Calculations on Li2LuYO4 (P21/m) with PBEsol, Reuss's bound at 300 K yield a Reuss bulk modulus at 300 K by PBEsol of 122.4 GPa.
With PBEsol, Reuss's bound at 300 K, we obtain for Th2TiGeO8 (I-4m2) a Reuss bulk modulus at 300 K by PBEsol of 160 GPa.
Calculations on Cs4SrCl6 (R-3c) with PBEsol, Reuss's bound at 300 K yield a Reuss bulk modulus at 300 K by PBEsol of 11 GPa.
With PBEsol, Reuss's bound at 300 K, we obtain for CoAl3O6 (R3) a Reuss bulk modulus at 300 K by PBEsol of 238 GPa.
Calculations on Be2TcN3 (P63/mmc) with PBEsol, Reuss's bound at 300 K yield a Reuss bulk modulus at 300 K by PBEsol of 257.7 GPa.
With PBEsol, Reuss's bound at 300 K, we obtain for CsCuS (Cmcm) a Reuss bulk modulus at 300 K by PBEsol of 15.2 GPa.
With PBEsol, Reuss's bound at 300 K, we obtain for RbKMgF4 (I4mm) a Reuss bulk modulus at 300 K by PBEsol of 37.4 GPa.
Calculations on Yb2AlSi2 (P4/mbm) with PBEsol, Reuss's bound at 300 K yield a Reuss bulk modulus at 300 K by PBEsol of 75 GPa.
Calculations on Ba3AsI3 (I4132) with PBEsol, Reuss's bound at 300 K yield a Reuss bulk modulus at 300 K by PBEsol of 14 GPa.
With PBEsol, Reuss's bound at 300 K, we obtain for potassium metagallate (P212121) a Reuss bulk modulus at 300 K by PBEsol of 56 GPa.